DFT results

* monoclinic Ba8GaGe2 (C2/m): r2SCAN meta-GGA shear modulus 10.1 GPa, Young's modulus E 25.2 GPa, transverse contraction ratio 0.25, D_calc 4.62 g/cm^3, bulk modulus B 16.3 GPa, universal elastic anisotropy (A_U) 0.31
* tetragonal PPd5Zn (P4/mmm): r2SCAN meta-GGA 4d-projected local density of states at the Fermi level per eV per palladium atom 0.21, 3d-projected local density of states at the Fermi level per eV per zinc atom 0.013, 3p-projected local density of states at the Fermi level per eV per phosphorus atom 0.37
* triclinic O7Se2U (P-1): HSE06 hybrid DFT computed direct gap E_g^dir 4.24 eV, computed E_gap with SO coupling 3.97 eV, computed minimum direct band gap with spin-orbit coupling 3.97 eV
* hexagonal In4Ir2Sc3 (P-6): r2SCAN meta-GGA bulk modulus B 92.0 GPa
* triclinic Na6P4O10·4H2O (P-1): r2SCAN meta-GGA formation energy from the elements -1.77 eV atom⁻¹
* Eu(NH3)(BH4)2 (Pnma): r2SCAN meta-GGA V/N 8.7 A^3/atom
* trigonal CI2Y2 (P-3m1): r2SCAN+rVV10 formation energy from the elements -1.21 eV atom⁻¹
* monoclinic Ba2Mg2P3 (C2/m): r2SCAN+rVV10 elastic constant C11 111 GPa, elastic constant C12 24.3 GPa, elastic constant C13 24.8 GPa, elastic constant C22 99.5 GPa, elastic constant C23 32.0 GPa, elastic constant C33 87.6 GPa
* monoclinic Ag2F8Ta (C2/m): r2SCAN+rVV10 computed E_gap with SO coupling 0.00 eV
* orthorhombic Bi5La2Mg (Cmmm): r2SCAN+rVV10 L* 82, redness (a*) 0.00, CIELAB yellow-blue coordinate b* 1, C* (CIELAB color) 1
* Zr4TiRh5 (P4/mmm): r2SCAN meta-GGA plasma frequency 4.72 eV, root mean square (RMS) electron velocity on the Fermi surface 3.57 ×10⁵ m/s, ρλ 8.69 ×10⁻¹⁶ Ω m², minimum plasma frequency 4.36 eV, largest principal plasma frequency 4.89 eV, ρ × λ (best axis) 7.99 ×10⁻¹⁶ Ω m²
* monoclinic Ba2S6TiV (C2/m): r2SCAN meta-GGA avg. Bader vol. (Ba) 25.9 Å3, avg. Bader vol. (Ti) 8.8 Å3, avg. Bader vol. (V) 9.0 Å3, avg. Bader vol. (S) 26.2 Å3
* C20H8CoN6S8 (P-1): r2SCAN+rVV10 effective hole mass along a direction 4 degrees from the crystallographic b axis 4.8 m_e, valence-band hole effective mass at an angle of 12° to the reciprocal axis c* 20 m_e
* monoclinic Cr2PdS6Tl2 (C2/m): r2SCAN meta-GGA CBM effective mass 1.60 m_e
* Ni5Rh2Zn (Fmmm): r2SCAN meta-GGA (ρλ)_max (worst transport axis) 11.7 ×10⁻¹⁶ Ω m², spin polarization of the current 46 %
* cubic Ni4PtW (F-43m): r2SCAN meta-GGA Curie point T_c 83 K, magnetic transition temperature from mean-field theory (MFT) 127 K, Weiss constant θ 127 K, energy span of the magnon dispersion 328 meV
* orthorhombic P2SbSc4 (Cmcm): r2SCAN meta-GGA density of states at the Fermi energy including spin-orbit interaction 0.61 per eV per atom
* monoclinic O3PdSe (C2/m): r2SCAN+rVV10 shifted to the HSE06 gap RI (long-wavelength limit) 2.16, electronic contribution to the dielectric constant 4.68, refractive index at 589 nm 2.27, long-wavelength refractive-index anisotropy 0.277, double refraction for 589 nm light 0.347, photon energy at which the direct absorption coefficient reaches 1 μm⁻¹ 2.97 eV
* FrH2Cl (Pmmn): r2SCAN+rVV10 shifted to the HSE06 gap RI (long-wavelength limit) 1.61, electronic contribution to the dielectric constant 2.60, refractive index at 589 nm 1.63, long-wavelength refractive-index anisotropy 0.035, double refraction for 589 nm light 0.037, Abbe value 47
* orthorhombic AlLuSi (Cmcm): r2SCAN meta-GGA elastic constant C44 65.0 GPa, elastic constant C55 58.3 GPa, elastic constant C66 98.3 GPa
* trigonal Ra3S8Sb2 (P-3m1): r2SCAN+rVV10 shifted to the HSE06 gap refractive index perpendicular to the c axis at 589 nm 2.37, refractive index for 589 nm light polarised parallel to the c-axis 2.40
* U2Co2Sn (P4/mbm): r2SCAN meta-GGA net magnetic moment μ 0.60 μB per atom
* monoclinic Bi2CaIn6 (C2/m): r2SCAN+rVV10 interband imaginary permittivity ε″ at 0.5 eV 148, interband imaginary permittivity ε″ at 0.75 eV 87, interband imaginary permittivity ε″ at 1 eV 59, interband imaginary permittivity ε″ at 1.25 eV 47, interband imaginary permittivity ε″ at 1.5 eV 36, interband imaginary permittivity ε″ at 2 eV 26
* TiNb5Sb2 (P-4m2): r2SCAN meta-GGA Ti-site V_zz -1.35 ×10²¹ V/m², asymmetry parameter of the electric field gradient at Ti 0.00, Ti quadrupolar coupling magnitude 8.07 MHz, max. NQR freq. (Ti) 1.73 MHz, Sb-site V_zz -1.12 ×10²¹ V/m², asymmetry parameter of the electric field gradient at Sb 0.20
* triclinic B2BaNiO5 (P1): r2SCAN+U CBM effective mass 28.00 m_e
* orthorhombic MnMoN4Sr2 (Pmmn): HSE06 hybrid DFT computed band gap E_g 1.73 eV
* monoclinic Ag2Se4SnY (P2/m): r2SCAN meta-GGA wavelength at the reflectance minimum 570 nm, reflectance R(λ_dip) 26 %
* orthorhombic Ge5Sc6 (Ibam): r2SCAN meta-GGA avg. Im ε_inter for λ from 800 to 2500 nm 28
* monoclinic At3Ba6PS2 (C2/m): r2SCAN+rVV10 formation energy from the elements -1.84 eV atom⁻¹
* trigonal Ba3O9ScTe2 (P-3m1): r2SCAN meta-GGA nearest-neighbour bond length d(Te–O) 2.05 Å, nearest-neighbour bond length d(Sc–O) 2.12 Å, nearest-neighbour bond length d(Ba–O) 2.96 Å
* monoclinic MgNiO12P4 (C2/c): r2SCAN+U shear modulus 46.6 GPa, Young's modulus E 115 GPa, transverse contraction ratio 0.23, D_calc 3.16 g/cm^3, bulk modulus B 68.7 GPa, universal elastic anisotropy (A_U) 0.53
* Y2AuIn (Fm-3m): r2SCAN meta-GGA wavelength at the reflectance minimum 610 nm, reflectance R(λ_dip) 44 %